DFT results

Formula; Symmetry; Theory; Small-sphere absorption in water over the 400–700 nm range [μm²/μm³]; Small-sphere absorption in water over the 700–1350 nm range [μm²/μm³]
ScZr₃Ir₂; Pmc2₁; r²SCAN; 12; 5.5